Calculated properties

Compound; Case; Theory; Remark; Result
Al/V co-substituted ZrO₂ (monoclinic, P21/c) with cation fractions of 3.12% and 3.12%, respectively; stress-free, one quasi-random Zr30AlVO64 cell; GGA-PBEsol; not checked against measurements; "shortest edge of the pseudocubic cell 5.115 Å; middle edge of the pseudocubic cell 5.162 Å; longest edge of the pseudocubic cell 5.315 Å"
the gas-phase insertion RhCl(CO)2 + SiHCl → Rh(SiHCl2)(CO)2; -; ωB97X-D3(BJ); an atom bridges the metal and another atom in the product; "Hirshfeld charge on the Rh in the product 0.06 e; Hirshfeld charge on the Si in the product 0.20 e"
initially clean Rh(100) after adsorption of 7.0 Cl atoms per nm²; 1.15 nm² cell; r²SCAN+rVV10; "its electronic state is in doubt; r2SCAN+rVV10's magnetism here may be an artefact"; number of broken back bonds in the cell 0
amorphous W₆₄B₂₀N₁₆ with one added Ag atom; relaxed from the largest voids, mean over sites; r²SCAN; "not checked against measurements; a learned potential made the glass; the glass settled further at some sites"; solution energy (against bulk Ag) 2.05 eV
bare TiO₂(110) in the rutile structure; ordered monolayer of the alcohol C18H38O (R-OH → RO* + H*, R = octadecyl, H* on a surface anion), 3.49 molecules per nm², 2 per cell; BEEF-vdW on rev-vdW-DF2 geometries; "not checked against measurements; sensitive to the slab's thickness; protons moved, so the layer isn't quite the equation's product"; reaction energy per molecule (from the uncoated surface and the gas, negative if favourable) -1.95 eV
reaction AlH3(N(CH3)3)* → AlH3* + N(CH3)3* on Al/Rh-terminated RhAl(110) precovered with 3.0 PF3 per nm²; 1.01 nm² cell; harmonic transition-state theory on rev-vdW-DF2; "this method missed its lab check on clean surfaces' barriers; no saddle, and the path may rise further; may be too fast, as any rise to the separated fragments isn't counted"; "log10 of the forward rate constant in s⁻¹ (200 °C) 1.5; log10 of the forward rate constant in s⁻¹ (300 °C) 3.8; log10 of the forward rate constant in s⁻¹ (400 °C) 5.5; log10 of the reaction probability per collision from the gas (300 °C, if the layer doesn't block it) 0.0"
hydroxylated α-cristobalite SiO₂(101) (single silanols, 4.9 OH/nm²); "band of the antisymmetric Hf-O stretch of OH bonded to Hf (mixed with the bend of OH bonded to Hf; one mode per cell) at the reacting site before the step O-Hf(C5H5)(OH)2* + H2O → O-Hf(OH)3* + CpH (earlier: HfCp(NMe2)3 binds at O-H and loses NMe2 as HNMe2, then H2O replaces the grafted group's NMe2 with OH, releasing HNMe2 (twice)), 1.6 nm² cell"; GGA-PBEsol; such values missed their lab check in r2SCAN+rVV10; harmonic wavenumber 581 cm-1
bare AlN(10-10); Si atom (bonded to 3 H and N, and to N of the surface) of intact adsorbed SiH3(NMe2), coverage 1.08 per nm²; PBEsol ΔSCF on r²SCAN+rVV10 geometries; "not checked against measurements; at best metastable, as a reacted form is lower"; core-level Si 2p3/2 binding-energy shift (relative to Si bonded to 3 H and N in gaseous SiH3(NMe2)) -0.62 eV
amorphous 1:3:6 indium-gallium-zinc oxide; "O atom (bonded to 1 Ga and 2 Zn; 3.83 Å from the defect) at an O vacancy (charge 0; the missing O was bonded to 1 Ga and 3 Zn; nearest metals Zn at 1.5 Å, Ga at 2.2 Å, Zn at 2.4 Å, Zn at 2.6 Å and Ga at 3.1 Å)"; LAK on r²SCAN geometries; "such values missed their lab check; a learned potential made the glass; it may ionize in a larger cell; the sign means little, as η is near 1"; quadrupole coupling C_Q of ¹⁷O -4.71 MHz
2H-WSe2 (P63/mmc) with O on 6.25% of the Se sites (2.0×10²¹ cm⁻³); bulk layered crystal, periodic array of neutral dopants, at the undoped r2SCAN+rVV10 lattice, no spin-orbit coupling; TASK on r²SCAN+rVV10 geometries; "the same calculation in HSE06 missed its lab check; other states lie between the host-like edges"; calculated change in the band gap on doping (between the host-like band edges) -0.059 eV
amorphous 4:1:1 indium-gallium-zinc oxide; "O atom (bonded to 2 In, 1 Ga and 1 Zn; 3.18 Å from the defect) at interstitial H (charge -1; as a hydroxyl; nearest metals In at 2.6 Å, In at 2.6 Å, In at 2.7 Å, Ga at 3.1 Å and In at 3.1 Å)"; LAK on r²SCAN geometries; "such values missed their lab check; a learned potential made the glass; metals trap two of the electrons, and in HSE06 such forms are almost never as stable as charge +1; includes a lasting rearrangement of the glass; the sign means little, as η is near 1"; quadrupole coupling C_Q of ¹⁷O -2.15 MHz
baddeleyite-type HfO₂; Sc replacing Hf paired with Sc replacing Hf, charge 0; r²SCAN; such values missed their lab check; "initial-state O 1s binding-energy shift from the perfect crystal (one atom 1.2 Å from the defect's centre) -0.19 eV; initial-state O 1s binding-energy shift from the perfect crystal (one atom 1.9 Å from the defect's centre) 2.44 eV; initial-state O 1s binding-energy shift from the perfect crystal (one atom 2.4 Å from the defect's centre) -0.23 eV; initial-state O 1s binding-energy shift from the perfect crystal (one atom 2.7 Å from the defect's centre) -0.13 eV; initial-state O 1s binding-energy shift from the perfect crystal (one atom 2.8 Å from the defect's centre) -0.16 eV; initial-state O 1s binding-energy shift from the perfect crystal (mean over 2 atoms 3.0 Å from the defect's centre, the lower in value of 2 sorts there) -0.17 eV"
amorphous 1:1:2 indium-gallium-zinc oxide; "O atom (bonded to 2 Ga and 1 Zn; 2.49 Å from the defect) at an O vacancy with one H 3.1 Å away (charge -1; as H on metal; the missing O was bonded to 2 Ga and 1 Zn; the metals nearest to the vacant site are In at 1.8 Å, Zn at 2.1 Å, Ga at 2.7 Å, In at 3.0 Å and Ga at 3.1 Å)"; r²SCAN; "not checked against measurements; a learned potential made the glass; it may ionize in a larger cell; metals trap two of the electrons, and in HSE06 such forms are almost never as stable as charge +1; without the cell's charged background, about 0.2 eV higher per unit of positive charge; with the core hole its sign may differ"; "initial-state O 1s binding-energy shift (relative to its element's mean in the defect-free film) 0.20 eV; initial-state O 1s binding-energy shift (relative to the same atom without the defect) -0.11 eV"
galena (PbS); Al replacing Pb; DD-RSH-CAM; -; "distance from the Al atom to its nearest neighbour, S (charge +1) 2.28 Å; displacement of the Al atom from the lattice site (charge +1) 0.66 Å"
gaseous SiF3(StBu); name: (tert-butanethiolato)trifluorosilane; G0W0@ωB97X-D3(BJ)//ωB97X-D3(BJ); -; "binding energy of occupied level 7 (counted from the highest, with levels of like energy grouped) 14.5 eV; binding energy of occupied level 8 (counted from the highest, with levels of like energy grouped) 15.4 eV; binding energy of occupied level 9 (counted from the highest, with levels of like energy grouped) 15.8 eV; binding energy of occupied level 10 (counted from the highest, with levels of like energy grouped) 15.9 eV; binding energy of occupied level 11 (counted from the highest, with levels of like energy grouped) 16.0 eV; binding energy of occupied level 12 (counted from the highest, with levels of like energy grouped) 16.4 eV"
reaction Ni(CH2CHCH2)Cp(g) + 2 Al(CH3)3(g) → NiAl(s) + 1/8 Al(CH3)2Cp(g) + 7/8 Al(CH2CHCH2)(CH3)2(g) + CpH(g) + 15/8 C2H4(g) + 7/4 H2(g); -; ωB97M-V with measured sublimation enthalpies and rev-vdW-DF2's formation energy of the solid; this method missed its lab check; reaction enthalpy at 298 K -0.35 eV